Relaxed structures from a DFT study of the recoil ejection of O from the surface of initially bare TiN(100), then modified (N replaced by O: 11.2 per nm²)

They can include metastable forms, forms that only their symmetry keeps from distorting, and reference structures, such as a clean host or a free molecule. Many lattices were held, and may come from another functional. Learned potentials proposed many of the starting structures, and made any amorphous part.

A slab (24 N, 8 O and 32 Ti atoms), relaxed in r2SCAN with the first 32 atoms held:
64
Lattice="8.4487 0 0 0 8.4487 0 0 0 21.2" pbc="T T F"
N 0 0 2
Ti 2.112 0 2
N 4.224 0 2
Ti 6.337 0 2
Ti 0 2.112 2
N 2.112 2.112 2
Ti 4.224 2.112 2
N 6.337 2.112 2
N 0 4.224 2
Ti 2.112 4.224 2
N 4.224 4.224 2
Ti 6.337 4.224 2
Ti 0 6.337 2
N 2.112 6.337 2
Ti 4.224 6.337 2
N 6.337 6.337 2
Ti 0 0 4.112
N 2.112 0 4.112
Ti 4.224 0 4.112
N 6.337 0 4.112
N 0 2.112 4.112
Ti 2.112 2.112 4.112
N 4.224 2.112 4.112
Ti 6.337 2.112 4.112
Ti 0 4.224 4.112
N 2.112 4.224 4.112
Ti 4.224 4.224 4.112
N 6.337 4.224 4.112
N 0 6.337 4.112
Ti 2.112 6.337 4.112
N 4.224 6.337 4.112
Ti 6.337 6.337 4.112
Ti 4.224 2.021 6.181
N 0 4.239 6.237
Ti 2.017 4.245 6.245
Ti 6.432 4.245 6.244
Ti 0 6.35 6.171
Ti 2.115 8.434 6.224
Ti 6.334 8.434 6.223
N 4.224 0.005 6.252
N 2.134 2.121 6.263
N 6.315 2.121 6.263
O 4.224 4.177 6.286
N 2.095 6.334 6.252
N 6.353 6.334 6.253
Ti 4.224 6.381 6.271
N 0 8.443 6.265
Ti 0 2.102 6.374
Ti 0 0.125 8.272
Ti 2.002 2.12 8.264
O 4.224 2.107 8.32
Ti 6.446 2.12 8.264
Ti 0 4.13 8.27
Ti 4.224 4.512 8.329
Ti 2.31 6.342 8.271
Ti 6.137 6.342 8.271
Ti 4.224 8.248 8.295
O -0.001 6.335 8.36
O 2.118 0.004 8.466
O 6.331 0.003 8.466
O 2.137 4.232 8.455
O 6.311 4.232 8.455
N -0.001 2.128 8.628
O 4.224 6.37 9.205
